Simulation summary

When the recoil ejection of GeH from the surface of Ge(110), with one H on each top Ge atom (kick along the outward normal to the group GeH as a whole, which has 3 Ge-Ge bonds to the surface and whose Ge lies 1.26 Å below the highest atom, 1.36 nm² cell at 0 K) is calculated with r2SCAN molecular dynamics (remark: not checked against measurements), the estimated outward kinetic energy of the ejected GeH after a recoil of 8.827 eV is 0.14 eV.